Computed values

Formula  Space group  System  Method  Remark  Result  observed
Pt2OCl2  I4_1/amd  -  r2SCAN meta-GGA  doubtful  E_form -0.44 eV per atom  -
La2YSb2 (lanthanum yttrium antimonide)  P4/mbm  -  DFT (PBEsol)  -  E_form -1.07 eV per atom  -
RuGaO4 (ruthenium gallium oxide)  -  film, in (001) orientation,, t_film ≈ 8 Å, surface ∥ parent {101}_tet, Se replacing the outermost O  r2SCAN meta-GGA  -  density of electronic states g(E) within roughly 0.2 eV on either side of the Fermi level 0.406 states/eV per atom  -
HgCu2SiSe2Te2  C2  As replacing Se (AsSe), 1 out of 8  r2SCAN meta-GGA  -  substitution energy E_sub 0.86 eV  -
Ti-Cu compound TiCu5  F-43m  -  EAM (force field)  -  K_0 107 GPa  -
double perovskite barium ytterbium niobate  -  N replacing O (NO), 1 out of 18  DFT (PBEsol)  -  substitution energy E_sub 5.45 eV  -
Ti2MoNi  P4/mmm  (110) surface, 4.4 Å film  optB88-vdW  -  density of electronic states g(E) within roughly 0.2 eV on either side of the Fermi level 1.157 states/eV per atom  -
Sc-Zn-Sn compound Sc6Zn5Sn  Cmmm  (010) facet, thickness t = 14.2 Å  HSEsol  -  workfunction 3.86 eV  -
ordered In0.625Al0.375P0.625As0.375  P3m1  -  r2SCAN meta-GGA  -  cell parameter a 4.099 Å; length of lattice vector c 27.06 Å  -
1T-zirconium ditelluride  -  Fe replacing Zr (FeZr), 1 out of 9  DFT-LDA  -  density of electronic states g(E) within roughly 0.4 eV on either side of the Fermi level 0.450 states/eV per atom; spin polarization near E_F -8.43 %; total spin moment per cell 3.112 μB; largest single-site spin moment (m_max) 2.870 μB  -
La-Rh-Sn compound La2RhSn4  Amm2  -  DFT (PBEsol)  -  density of electronic states g(E) within roughly 0.2 eV on either side of the Fermi level 0.559 states/eV per atom; G_H 34.05 GPa; polycrystalline Young's modulus (Hill) 88.36 GPa; Poisson's ratio from the Hill-averaged bulk and shear moduli 0.297; longitudinal acoustic velocity (polycrystalline average) 3.888 km/s; polycrystalline shear wave velocity 2.088 km/s  -
Mg2SnZnO4 (magnesium tin zinc oxide)  Pmm2  Al replacing Zn (AlZn), 1 out of 4  DFT-LDA  doubtful  total spin moment per cell 0.001 μB; largest single-site spin moment (m_max) 0.000 μB  -
Ta-Rh compound TaRh  P4/nmm  -  DFT (PBEsol)  -  density of electronic states g(E) within roughly 0.4 eV on either side of the Fermi level 0.844 states/eV per atom  -
Pd6S (palladium sulfide)  P-31c  Sn replacing Pd (SnPd), 1 out of 36  r2SCAN meta-GGA  -  cell parameter a 5.124 Å; length of lattice vector c 9.542 Å; atomic volume change ΔΩ/Ω_0 0.901 %  -
MnFe3Co  Imm2  (110) surface, 4.0 Å film  mBEEF  -  magnetic moment per atom 2.79 Bohr magnetons per atom  -
zirconium disilicide  C2/c  In replacing Si (InSi) (next to 4 Si and 4 Zr), 1 out of 20  PET-MAD-S 1.6 (machine-learned potential)  -  substitution energy E_sub 0.77 eV  -
ordered Hf0.5Ti0.5WO4 (010)  Imm2  thickness t = 10.2 Å  BEEF-vdW  -  density of electronic states g(E) within roughly 0.2 eV on either side of the Fermi level 0.304 states/eV per atom  -
Ni-Al compound NiAl2  I4/mmm  -  HSE06 hybrid DFT  -  density of electronic states g(E) within roughly 0.4 eV on either side of the Fermi level 0.302 states/eV per atom  -
VRb2F2Br4 (101)  I4/mmm  thickness t = 11.6 Å  HSE03  -  magnetic moment per atom 0.11 Bohr magnetons per atom  -
Ti9Zn3C2N  P-3m1  -  r2SCAN meta-GGA  -  volume per atom 14.1 Å3/atom  -
4H-ZnS  P63mc  As substituting for Zn (site 2 of 2), 1 in 16  HSE06+SOC  -  theoretical max. energy gap near E_F 1.060 eV; theoretical energy gap between occupied and unoccupied states 0.590 eV; total spin moment per cell 0.994 μB; largest single-site spin moment (m_max) 0.333 μB; maximum on-site orbital magnetic moment (absolute value) 0.254 μB  undoped ZnS (4H, P63mc): band gap 3.85 eV
Sc-Ir-Cu-Zn compound Sc4IrCu2Zn  R-3m  (10-10) facet, thickness t = 6.6 Å  r2SCAN meta-GGA  -  density of electronic states g(E) within roughly 0.2 eV on either side of the Fermi level 0.733 states/eV per atom  -
potassium hexafluoroplatinate(V)  R-3m  (11-20) facet, thickness t = 11.4 Å  SOGGA  -  density of electronic states g(E) within roughly 0.2 eV on either side of the Fermi level 1.485 states/eV per atom  -
ZnBeSeTe  R3m  Sb replacing Se (SbSe), 1 out of 7  HSE06 hybrid DFT  doubtful  theoretical energy gap between occupied and unoccupied states 0.000 eV  -
YCuP (yttrium copper phosphide)  -  film, in (11-20) orientation,, film thickness ~8 Å, plane indexed on the ordered lattice  TASK  -  workfunction 3.61 eV  -
ordered NaBr0.2I0.8 (001)  I4/mmm  thickness t = 15.8 Å  HSE06 hybrid DFT  -  ionization energy 6.68 eV  -
Ge2Si5  C2/m  -  DFT (PBEsol)  -  E_form 0.01 eV per atom  -
InGaAs2  Pmm2  S substituting for As (next to 3 Ga and 1 In), 1 in 12  SevenNet-l3i5 (machine-learned potential)  -  substitution energy E_sub -0.25 eV  -
In2HfO5  -  (001) film, about 11 Å thick (on the ordered crystal's own axes), with Ga for the outermost In  DFT (PBEsol)  -  ionization energy 6.91 eV  -
CsRb3Se12  P1  -  DFT (PBEsol)  doubtful: it relaxed to a cell whose proportions differ from the given one's by over 8%  m_h* (harmonic average over directions) 1.498 m0; mixing energy relative to CsSe3 and RbSe3 in the P-1 structure 1.586 meV atom⁻¹  -
ThCs2H2S4 (110)  P-1  thickness t = 13.1 Å  r2SCAN+SOC  -  ionization energy 4.92 eV  -
Rh-Co-Sn compound Rh2CoSn  I4/mmm  -  r2SCAN meta-GGA  -  density of electronic states g(E) within roughly 0.2 eV on either side of the Fermi level 0.585 states/eV per atom; Fermi-surface average of v_F 4.474 10⁵ m/s; spin polarization near E_F -28.52 %; largest single-site spin moment (m_max) 1.927 μB  -